[r2SCAN+rVV10] rhombohedral CsInSe₂ in R3̄m, without spin polarization: mean atomic volume = 30.1 Å³/atom
[r²SCAN] trigonal C₆Ir₂Ti₇ in P3̄m1: heat of formation = -0.85 eV atom⁻¹
[r²SCAN] CuCrO4 in Cmcm: theoretical lowest direct bandgap = 0.87 eV
[GGA-PBEsol] Hf2Zr4C4O3 in P21/m: total magnetic moment per atom = 0.00 Bohr magnetons per atom
[r²SCAN] monoclinic GdO₆TaTi in P2₁/c: theoretical energy band gap = 3.60 eV
[r2SCAN+U] monoclinic FeO in C2/c: density = 5.80 g cm⁻³, energy relative to competing phases = 18 meV per atom; vs lab value: FeO (wüstite, Fm-3m): density 5.9 g/cm³
[r²SCAN] orthorhombic InTa₃W₂ in Cmcm: density = 15.51 g cm⁻³, cohesive energy = 7.05 eV atom⁻¹, DOS(EF) = 0.623 per eV per atom
[HSE] orthorhombic BiIn in Cmcm: theoretical energy band gap = 0.00 eV
[r2SCAN+U ΔSCF, scaled to measurement] tetragonal Li₂O₄SiSr in I4̄2m: estimated lowest 4f→5d absorption energy of Ce³⁺ = 3.52 eV
[r2SCAN+rVV10] tetragonal AgHf₃Te in P4/nmm: heat of formation = -0.33 eV atom⁻¹
[r²SCAN] PtN2 in Pa-3, (100) surface: work function = 4.86 eV
[r²SCAN] trigonal Al₂NOTi₄ in P3̄m1: density = 4.41 g cm⁻³, energy relative to competing phases = 38 meV per atom, cohesive energy = 5.63 eV atom⁻¹, DOS(EF) = 0.61 per eV per atom